Relaxed structures from a DFT study of a free-standing 1.65 nm thick (101) film of Pt2Si (I4/mmm); 15 atomic layers, both faces Pt-terminated and cut 0.82 Å above the next Si layer

They can include metastable forms, forms that only their symmetry keeps from distorting, and reference structures, such as a clean host or a free molecule. Many lattices were held, and may come from another functional.

A film (10 Pt and 5 Si atoms), relaxed in PBEsol:
15
Lattice="3.9467 0 0 1.9733 3.5747 0 0 0 29.8" pbc="T T F"
Pt 1.973 0.571 7.818
Si 3.947 1.783 8.303
Pt 1.973 2.948 9.23
Pt 3.947 1.742 10.807
Si 1.973 2.961 11.643
Pt 1.973 0.613 12.44
Pt 1.973 3.105 14.082
Si 1.973 0.783 14.9
Pt 3.947 2.035 15.718
Pt 1.973 0.952 17.36
Si 3.947 2.18 18.157
Pt 1.973 3.398 18.993
Pt 3.947 2.192 20.57
Si 1.973 3.357 21.497
Pt 1.973 0.994 21.982

A film (10 Pt and 5 Si atoms), relaxed in r2SCAN:
15
Lattice="3.9467 0 0 1.9733 3.5747 0 0 0 29.8" pbc="T T F"
Pt 1.973 0.575 7.736
Si 3.947 1.785 8.258
Pt 1.973 2.952 9.178
Pt 3.947 1.753 10.774
Si 1.973 2.974 11.612
Pt 1.973 0.624 12.425
Pt 1.973 3.108 14.073
Si 1.973 0.783 14.9
Pt 3.947 2.032 15.727
Pt 1.973 0.941 17.375
Si 3.947 2.167 18.188
Pt 1.973 3.387 19.026
Pt 3.947 2.188 20.622
Si 1.973 3.355 21.542
Pt 1.973 0.99 22.064
